We ran r2SCAN+rVV10 on a surface Al atom (bonded to 6 Ru and 4 Al, and to Ga of the adsorbate; 0.1 Å below the adsorbate-free surface's top heavy atom) beside intact adsorbed GaMe3 on bare RuAl(110) (coverage 1.00 per nm²) (remark: at best metastable, as a reacted form is lower) and found that its shortest bond length Al-Ru is 2.50 Å, its longest bond length Al-Ru is 2.63 Å, its shortest bond length Al-Al is 2.84 Å, its longest bond length Al-Al is 3.00 Å and its bond length Al-Ga (to the adsorbate) is 2.66 Å.